Computed values

Q: What does HSE06 give for cubic BeZn$_3$Se$_4$ (P-43m)?
A: The mean atomic volume is 21.5 Å³/atom.